Simulation summary

Q: What does HSE06 give for a F_S center in CuHoS₂ (space group Pnma) (site 4c at 0.3 0.25 0.26) (remark: 4f levels left out)?
A: The (-/+) transition level above the valence band is 2.35 eV and the (-/+) transition level below the conduction band is 0.28 eV.